crystal  case  theory  remark  transition-state destabilization relative to the clean surface, both energies referenced to the gas (positive = less stable) [eV]
reaction CH3CH2OH* → CH2CH2OH* + H* on Ir(111) precovered with 1.9 hfac per nm²  1.61 nm² cell, hfac: hexafluoroacetylacetonate  r²SCAN+rVV10//rev-vdW-DF2  the same calculation in rev-vdW-DF2 missed its lab check on clean surfaces' barriers; the clean surface's cell may differ in width  -0.35
reaction CH3CH(CH3)OH* → CH3CH(CH2)OH* + H* on Rh(111) precovered with 1.3 hfac per nm²  1.57 nm² cell, hfac: hexafluoroacetylacetonate  rev-vdW-DF2  this method missed its lab check on clean surfaces' barriers; the clean surface's cell may differ in width  -0.60
Ru(acac)2(CO)2* → Ru(CH3C(O)CHC(CH2)O)(acac)(CO)2* + H* (acac = acetylacetonate) on Ru(10-15) with a preadsorbed CO layer of 5.9 per nm²  1.69 nm² cell, acac: acetylacetonate  optB88-vdW//rev-vdW-DF2  the same calculation in rev-vdW-DF2 missed its lab check on clean surfaces' barriers; it binds differently on the clean surface  0.87